Formula, Symmetry, System, Functional, Remark, Result
Se_W in free-standing monolayer 2H-WSe2 under 2% biaxial compressive strain, -, -, r2SCAN+rVV10 + spin-orbit coupling, such values missed their lab check, "donor level (+/0) above E_v -0.13 eV; donor level (+/0) below E_c 1.55 eV; Fermi-level position of the +1/0 charge-state transition, with the vacuum level as zero -5.15 eV; acceptor level (0/−) above E_v 0.89 eV; acceptor level (0/−) below E_c 0.53 eV; Fermi-level position of the 0/-1 charge-state transition, with the vacuum level as zero -4.13 eV"
Ga-Zn-O in the amorphous phase (Ga:Zn at. ratio 5:1), -, "Ga atom (neighbours O at 1.82, 1.83, 1.86 and 1.89 Å; nearest metal Ga at 2.90 Å; 4.24 Å from the defect) at an O vacancy holding one H (charge 0; as H on metal; the missing O was bonded to 2 Ga and 1 Zn; nearest metals Ga at 1.7 Å, Ga at 1.8 Å, Zn at 2.4 Å, Ga at 2.9 Å and Ga at 3.1 Å)", LAK on r2SCAN geometries, a learned potential made the glass; this form is never the stable one in HSE06, integrated s spin density within the atom's PAW sphere 0.001 electrons; α minus β p-electron population in the atom's PAW sphere 0.002 electrons; d component of the site-projected spin magnetisation (PAW sphere) 0.001 electrons
"fluorinated monoclinic HfO2(-111), with 18.3 F per nm²", -, "ligand transfer F* + Al(CH3)3 → CH3* + AlF(CH3)2, which hands CH3 to a top Hf atom (originally bonded to 5 F and 3 O), 1.31 nm² cell", r2SCAN+rVV10, "the starting site has a lower form; the surface is metastable, as it has a lower form", atomic charge of the reacting Hf atom at the transition state from Bader analysis 2.69 e; atomic charge of the reacting F atom at the transition state from Bader analysis -0.85 e; atomic charge of the reacting Al atom at the transition state from Bader analysis 2.41 e; atomic charge of the reacting C atom at the transition state from Bader analysis -0.44 e
m-phase ZrO2(010) film between TiN(001) contacts with 5.5 added oxygen atoms per square nanometer, -, N atom (bonded to 5 Ti at 2.01 to 2.40 Å and 1 La at 3.01 Å; bonded to the added La; in the electrode's outer plane) at La on Zr's site (2.8 Å into the monoclinic ZrO2(010) from the electrode's outer plane) in a stack, r2SCAN ΔSCF, atoms' shifts narrowly missed their lab check; one small model of the interface; includes a wider rearrangement of the stack, "N 1s core-level binding energy referenced to E_F and calibrated against one experimental peak 396.30 eV; ΔBE of N 1s (reference: mean line inside the electrode, defect absent) -0.88 eV"
[Cr(H2O)6]³⁺(aq) + C5H7O2⁻(aq) ⇌ [Cr(C5H7O2)(H2O)4]²⁺(aq) + 2 H2O, -, "ligand, in any protonation state: acetylacetonate", LC-ωPBE-D3(BJ)/SMD//B3LYP-D4 with no outer waters, the same calculation in ωB97M-V/SMD missed its lab check; the method's mean absolute error on like measurements is 8.8 log units, log₁₀ K_bind (25 °C) 28.1
clean (2 × 1) Si(001) surface, -, "gain peak (mostly the antisymmetric deformation of CH3 bonded to Si) in the infrared difference spectrum (after less before, reacting groups only, field normal to the surface, 20 cm-1 line width) of the step SiH3CH3(g) → SiH2CH3* + H* (at the two atoms of one dimer (bare Si and bare Ge)), A_cell = 2.4 nm²", r2SCAN+rVV10, the product may have lower forms, harm. freq. 1440 cm^-1
CaAu, Cmcm, a < c < b, RPBE, -, a-axis lattice constant 4.070 Å; b 11.296 Å; c-axis length 4.696 Å
NiSi, Pnma, "free-standing 1 nm diameter [010] nanowire, 22 atoms per repeat, as Ni11Si11", RPBE on rescaled r2SCAN geometries, this method missed its lab check on elements' work functions, WF 4.47 eV
low quartz (SiO2), -, "interstitial H atom adjacent to an O interstitial, overall spin moment 1 μB when the defect charge is 0, 0 μB when it is -1, metastable arrangement when it is 0", r2SCAN, "other motions may carry the capture; one vibration describes it poorly; such barriers missed their lab check, and real ones can be far lower", Marcus barrier for valence-band hole capture by the -1 charge state 0.00 eV
"CF3 on H-covered Ru(0001) (θ_H = 1 ML, fcc hollows)", -, "intact molecule, surface coverage 0.99 nm^-2", r2SCAN+rVV10, "at best metastable, as a reacted form is lower in r2SCAN+rVV10", "total Bader charge summed over the adsorbate atoms, net of nuclear charge -0.34 e; ΔΦ_ads 0.49 eV; size of the Hirshfeld-partitioned spin moment on the adsorbed species 0.00 μ_B"
"In-Ga-Zn oxide (amorphous, 1:1:4 metal atomic ratio)", -, "Zn atom (bonded to 4 O; 2.51 Å from the defect) at interstitial H (charge +1; as a hydroxyl; nearest metals Ga at 2.5 Å, Zn at 2.5 Å, Zn at 2.6 Å, Zn at 2.7 Å and In at 2.8 Å)", HSE06 on r2SCAN geometries, such values missed their lab check; a learned potential made the glass, nuclear quadrupole coupling constant C_Q of ⁶⁷Zn -19.0 MHz
bare copper(111), -, "reaction Hf(NEtMe)4 → Hf(NEtMe)3* + NEtMe* (Hf(NEtMe)4 = tetrakis(ethylmethylamido)hafnium) at a full inhibitor layer of acetylacetone (enol) (bound by Hacac → C5H7O2* + ½ H2; 2.7 per nm²), slab cell with a surface area of 1.48 nm²", optB88-vdW//r2SCAN+rVV10, "not checked against measurements; a product has no bond to the surface, and might desorb; includes a rearrangement of the surface; the inhibitors move aside, over an unknown barrier", "reaction energy before product desorption, relative to the separated reactants -1.99 eV"
alpha-Ge, -, "Pd hopping between interstitial positions, path: the lowest for long-range travel, charge 0", r2SCAN, this method missed its lab check, "migration volume ΔV_m = ∂E_m/∂P -2.9 Å3; lowest slope of migration energy vs. tensile biaxial strain in the (001) plane among hop orientations 17 meV/%; maximum ∂E_m/∂ε_biax over orientations, (001) plane, tensile strain positive 18 meV/%; min. dE_m/dε over orientations (uniaxial stress ∥ [110], tensile ε > 0) -1 meV/%; max. dE_m/dε over orientations (uniaxial stress ∥ [110], tensile ε > 0) 19 meV/%"
"amorphous Si2N2O substrate exposing 1.7 NH2, 3.4 OH and 3.4 NH sites per square nanometer", -, "MoCl5 adsorbed on a full inhibitor layer of (dimethylamino)trimethylsilane (bound by SiMe3(NMe2) + H* → SiC3H9* + C2H7N; 2.5 per nm²), slab cell with a surface area of 1.18 nm²", r2SCAN+rVV10, one patch of a glass that a learned potential made; the slab has a lower form, nearest-neighbor distance from the molecule's Cl to surface H 2.77 Å; precursor Mo height above the top non-hydrogen atom of the undisturbed layer 2.2 Å; adsorbate net charge from Bader analysis -0.21 e
third transition state in the aqueous cleavage of the Sn-O bond of Sn(OH)3-OSi(OH)3 (a cluster model of a silicate of Sn) by H2O2 (keeping its O-O bond), -, "3 further explicit waters, etchant at 1 mol/L, a path on which the metal first binds the new group; at this point: Sn-O breaks", ωB97M-V/SMD//B3LYP-D4, -, Wiberg bond order (WBO) of the tin–oxygen bond to the leaving group 0.06; central Sn atomic charge (IAO) 1.96 e; IAO charge on the leaving O -0.90 e
Cu on Ir(111)-supported pseudomorphic bilayer Pt (one adatom), -, -, r2SCAN+rVV10, the added element's arrangement is assumed, "d_min(adatom–Pt) at the saddle point of the lowest-energy hopping path 2.41 Å; perpendicular height at the transition state for the most favourable hop, referenced to the clean surface's highest atom 1.93 Å; q_Bader(TS), lowest-barrier hop 0.41 e; abs(m_s) of the adatom from Hirshfeld partitioning, saddle point of the lowest-barrier hop 0.00 μ_B"
clean (0001) surface of cobalt, -, "Si atom (in ClSi; bonded to Cl, and to 3 Co of the surface) of reacted Si2Cl6 (split into Cl3Si2 (on Co) and 3 × Cl (on Co)), surface coverage 1.19 nm⁻²", RPBE ΔSCF on r2SCAN+rVV10 geometries, "its lab check passed, but had no case like this; other products may be lower", Si 2p3/2 core-level binding energy relative to E_F (calibrated against one experimental peak) 99.97 eV
zinc at the Σ13 (510)[001] symmetric tilt boundary of body-centered cubic Mo, -, "one Mo atom replaced by solute per 0.76 nm² of GB, 2.2 Å from the boundary plane", r2SCAN, this method missed its lab check, segregation energy relative to a substitutional site in bulk Mo (negative = favorable segregation) -0.31 eV
gas-phase reaction Mo(CO)5 + cyclo[NHSiH2NHSiH2] → MoH(cyclo[NSiH2NHSiH2])(CO)5, -, second reactant: a molecular model of a silazane ring of two Si; surface modeled: silicon nitride, PBE0-D3(BJ)//ωB97X-D3(BJ), not checked against measurements; a structure keeps a stray imaginary mode, 298 K activation enthalpy for the singlet channel measured from the separated-reactant asymptote 84.5 kJ/mol
gas-phase ion-pair formation e⁻ + HfCp(NH2) → Hf(NH2)⁺ + Cp⁻ + e⁻, -, -, CCSD(T)//ωB97X-D3(BJ), not checked against measurements, "E_th (thermochemical, 0 K) 8.80 eV"
gas-phase reaction [AlMe2(OtBu)]2 → 2 AlMe2(OtBu), -, -, a collision-limit estimate on PBE0-D3(BJ), not checked against measurements, log10 of the upper limit to the high-pressure-limit rate constant (s⁻¹) at 200 °C -6.5; log10 of the upper limit to the high-pressure-limit rate constant (s⁻¹) at 300 °C -1.7; log10 of the upper limit to the high-pressure-limit rate constant (s⁻¹) at 400 °C 1.7
a free-standing (001) film of 6 cation layers cut from polar orthorhombic (Pca21) ZrO2, -, "polar axis c, 1×2 cell, with 3 × (F⁻ added on the positive face and O replaced by F on the negative face) per 53 Å² cell", one-shot HSE06 on r2SCAN+rVV10 orbitals and geometries, not checked against measurements, parent bulk phase energy with the monoclinic (P21/c) bulk set to zero 62.4 meV per cation
Ge–Ge scission by F⁻ in aqueous media (germanium modeled as the GeH2(OH)–GeH3 cluster), -, "associative attack at 1 molar etchant, with 3 more water molecules included explicitly", r2SCAN-D4/SMD//B3LYP-D4, this method missed its lab check; the change with temperature is unreliable; ωB97M-V's barriers for Ge and SiGe are far above those from measured etch rates, log10 of the Eyring rate constant per bond (s⁻¹) at 80 °C and 1 M etchant -5.0
reaction Mo(NH2)(Cp)* + H* → Mo(NH2)* + CpH* on Mo/N-terminated β-Mo2N(001), -, -, harmonic transition-state theory on RPBE//rev-vdW-DF2, "only an estimate, as no saddle converged", "common logarithm of the rate constant of the forward reaction in s⁻¹ per site, at 200 °C and unit coverages -14.5; common logarithm of the rate constant of the forward reaction in s⁻¹ per site, at 300 °C and unit coverages -9.8; common logarithm of the rate constant of the forward reaction in s⁻¹ per site, at 400 °C and unit coverages -6.4; log₁₀(k_−1/s⁻¹), reverse step, per site with θ = 1 for each reacting adsorbate, T = 300 °C 1.3"
"hydrogen interstitial defect in a-In-Zn-O, In/Zn = 1/1", -, averaged across sites, DD-PBE0, "a learned potential made the glass; not checked against measurements; some of its traps are shallow in r2SCAN, and may ionise in a larger cell", "transition level (+/−) below E_c -0.67 eV; (+1/-1) charge transition level below the conduction band minimum, after any downhill hop in each charge state -0.66 eV; (+1/-1) transition level below the conduction band minimum (only hydride configurations counted for charge -1) -0.91 eV"
CoSi, P213, "randomly distributed P_Si substitutional defects, c = 3.1/100 per lattice site, or 6% relative to Si sites only", PBEsol, -, "rms displacement u_rms of atoms from their lattice sites 0.03 Å; largest principal strain against the perfect crystal at equal volume (in any cell, uncertain by up to 2 points) 0.2 %"
Al(N(CH3)2)2Cl* on γ-TiAl(110) with Al termination, -, -, r2SCAN+rVV10//rev-vdW-DF2, the same calculation in rev-vdW-DF2 missed its lab check on binding energies; the slab's lower magnetic state isn't used, free energy of adsorption with harmonic vibrational contributions at 200 °C and 10 Pa -1.45 eV; free energy of adsorption with harmonic vibrational contributions at 300 °C and 10 Pa -1.14 eV; free energy of adsorption with harmonic vibrational contributions at 400 °C and 10 Pa -0.82 eV
gas-phase dissociation PH2(OtBu) → PH(OtBu) + H, -, -, PBE0-D3(BJ)//ωB97X-D3(BJ), not checked against measurements, bond dissociation energy (BDE) at 0 K 3.09 eV
gas-phase reaction Zn(OiPr)2 + NH3 → Zn(NH2)(OiPr) + iPrOH, -, -, r2SCAN-D4//PBE0-D3(BJ), not checked against measurements, ΔrH(298 K) 22.7 kJ/mol
2H-AlN, -, "W-on-Al substitution, q = +1, S = 2/2, n_def = 1×10²⁰ cm⁻³, without phonon–carrier scattering, orientational average", PBEsol (partly with r2SCAN force constants) + T-matrix and Boltzmann transport, the same calculation in r2SCAN missed its lab check on dopants that give free carriers; the defect's scattering is probably a little low; leaves out scattering by the defect's spin or reorientation, lattice thermal conductivity κ_L at 300 K including only the force-constant perturbation of the defect 191 W/mK
amorphous phase of GeO2, -, "reaction Ge-O + H2O → Ge-OH + H-O of one molecule with one Ge-O bond, lowest obtained in a survey of bonds of the same type", rev-vdW-DF2 on r2SCAN+rVV10 geometries, the same calculation in r2SCAN+rVV10 missed its lab check on reaction energies; a learned potential made the glass, "net reaction energy E_rxn (reference: molecule in vacuum and empty glass matrix, negative values favorable) -0.78 eV"
the reaction HCO* → CH* + O* on Al/Sc-terminated Al3Sc(111), -, -, RPBE//rev-vdW-DF2, -, "forward barrier E_a,fwd, referenced to the adsorbed reactant 0.29 eV"